crystal, space group, system, theory, result
Ba₃CrSe₅, "P6₃/mcm, no. 193", -, r2SCAN, computed E_g 0.00 eV
hexagonal MnNiGa, P63/mmc, -, r2SCAN, formation energy per atom -0.36 eV atom⁻¹
Ti2Ni, Fd-3m, temperature: 300, "Boltzmann equation in PET-OMat, on a structure that the potential relaxed and DFT didn't", "average phonon linewidth as a percentage of frequency at room temperature from a BTE calculation with a machine learning potential (MLP) 3.00 %; off-diagonal fraction κ_OD/κ_L at room temperature (phonon Boltzmann transport, MLFF) 24.00 %; four-phonon scattering fraction for heat-carrying phonons at room temperature (BTE, MLIP) 13.0 %; thermal-conductivity-weighted median phonon mean free path at room temperature from the BTE with a machine-learning interatomic potential 10.2 nm"
Hf₁₅SiO₃₂, "P1, no. 1", -, r2SCAN+rVV10, net spin moment 0.00 μB per atom